Simulation summary

Calculations on a 4-atom Ti cluster on bare α-Al2O3(0001) (lowest form found, unreacted with the surface) with r2SCAN+rVV10 (remark: this method missed its lab check; the flat form isn't level) yield a per-atom dissociation energy of the supported cluster into isolated adatoms of 0.55 eV, a ΔE for detaching one adatom to infinite separation on the surface of 0.60 eV, a formation energy per metal atom (reference: bulk metal) of 0.96 eV, an energy released per atom on forming the adsorbed cluster from free gas-phase atoms (positive if exothermic) of 3.92 eV and an E_2 + E_2 − E_N (adsorbed clusters, N the total number of atoms) of 0.83 eV. With DFT-HSE06, we obtain for interstitial B in zinc-blende SiGe (F-43m) (an ordered alloy, net spin 1 μB at charge 0 and 0 μB at charge -1, in a metastable form at charge -1) (remark: one charge is never the lowest (negative U); a lower electronic state was found; such energies were too low in their lab check) a vertical photoionization energy for electron emission from charge state -1 of 0.44 eV and an E_em^vert (h⁺ capture, initial q = -1) of 0.65 eV. Calculations on off-center W on Si's site in ZrSi2 (Cmcm) (the 4c Si site whose nearest neighbor is Si at 2.39 Å) with DFT-PBEsol (remark: not checked against measurements) yield a relative formation energy of W (most stable site = 0) under extreme Zr-rich conditions, at which a native defect forms at no energy cost of 0.00 eV, a relative formation energy of W (most stable site = 0) under extreme Si-rich conditions, at which a native defect forms at no energy cost of 4.13 eV and a ΔE_f relative to the most stable W site (midpoint chemical potentials) of 1.40 eV. With r2SCAN+rVV10, we obtain for P21/c Hf0.5Zr0.5O2 with 3.12% of the cations replaced by Sr, charge-balanced by O vacancies at 1.56% site concentration (polar-phase (001) in-plane lattice, ε_∥ = +3%, this phase in its lowest-energy epitaxial orientation, single quasirandom Zr16Hf15SrO63 supercell) an average Z*_Born(Sr) of 2.66 e, an average Z*_Born(Hf) of 5.15 e, an average Z*_Born(Zr) of 5.21 e and an average Z*_Born(O) of -2.59 e. With transition-state theory on r2SCAN+rVV10, we obtain for a single Cu adatom on Mo(110) with Sn in a quarter of its top layer (remark: not checked against measurements; the added element's arrangement is assumed) a single-path hopping rate in the most favorable direction at 25 °C of 6.5 s⁻¹, a single-path hopping rate in the most favorable direction at 100 °C of 1400 s⁻¹, a single-path hopping rate in the most favorable direction at 250 °C of 660000 s⁻¹ and a single-path hopping rate in the most favorable direction at 400 °C of 2e+07 s⁻¹. Calculations on dissociative ionization of gas-phase SiF2Br by electron impact to give SiF2⁺ + Br + 2e⁻ with PBE0-D3(BJ)//ωB97X-D3(BJ) (remark: not checked against measurements) yield a minimum energy thermochemically required for the reaction at 0 K of 12.73 eV. With rev-vdW-DF2//r2SCAN+rVV10, we obtain for the reaction O-[C4H12NSi]* + CoCp2 → O-Co(C5H5)* + [C4H12NSi]C5H5 (CoCp2 = bis(cyclopentadienyl)cobalt) at a full inhibitor layer of bis(dimethylamino)dimethylsilane (bound by SiMe2(NMe2)2 + H* → SiC4H12N* + C2H7N; 2.1 per nm²), less one molecule per cell, on amorphous SiO2 film surface with an areal OH density of 4.1/nm² (A = 1.45 nm² per cell) (remark: not checked against measurements; from a constrained structure, not a true saddle; one patch of a glass that a learned potential made; the reference layer relaxed to a lower form; the slab has a lower form) an E_TS relative to the separated reactants of 2.67 eV and an E_TS − E_IS, with the adsorbed state as initial state (IS) of 3.29 eV. With PBEsol ΔSCF on HSE06 geometries, we obtain for a Si atom (bonded to 4 O at 1.58 to 1.76 Å; 3.0 Å from the defect's centre; 5.4 Å into the amorphous SiO2 from the interface) at an O vacancy (charge +2; 3.0 Å into the amorphous SiO2 from the interface) in a stack of a-SiO2/a-InGaZnO4 stack (remark: atoms' shifts narrowly missed their lab check; one small model of the interface; includes a wider rearrangement of the stack; atoms move off their sites; the frozen core made Si's shifts 12% too large in test molecules) a final-state contribution to the Si 2p core-level shift relative to the same atom without the defect of -0.05 eV. With DFT-HSE06, we obtain for P21/c ZrO2 with 6.25% of the cations replaced by Tb, charge-balanced by O vacancies at 1.56% site concentration (zero stress, one Zr30Tb2O63 special quasirandom structure (SQS)) (remark: not checked against measurements) a shortest axis of the pseudocubic unit cell of 5.185 Å, a b_pc (a_pc ≤ b_pc ≤ c_pc) of 5.208 Å and a longest pseudocubic lattice parameter of 5.348 Å. With rev-vdW-DF2, we obtain for C2H4 on CH/Ru(0001) at a precoverage of 9.8 CH/nm² (in-plane cell area 1.02 nm²) (remark: this method missed its lab check on clean surfaces) an E_ads (negative if bound) of -1.10 eV and an adsorption energy difference from the bare surface (positive if weaker) of 0.36 eV. Calculations on an In atom (bonded to 6 O; to 5 O without the defect; 3.75 Å from the defect) at an O vacancy (charge +2; the missing O was bonded to 1 In, 1 Ga and 1 Zn; nearest metals Ga at 2.2 Å, In at 2.3 Å, Zn at 2.3 Å, Zn at 2.7 Å and Zn at 3.2 Å) in amorphous InGaZnO4 (cooled at 3 K/ps) with HSE06 on r2SCAN geometries (remark: such values missed their lab check, which had only other elements; a learned potential made the glass) yield a ¹¹⁵In quadrupole coupling C_Q (eQV_zz/h) of 294 MHz. Calculations on a shorted capacitor of polar (Pca21) ZrO2 (111) between Ni(111) electrodes (6 cation planes thick, fcc Ni strained to fit the film, abrupt single-domain model, polarization counted from cubic fluorite) with LDA on r2SCAN+rVV10 geometries (remark: not checked against measurements) yield a through-thickness electric field in the film (positive along P, negative against it) of 0.2 MV/cm.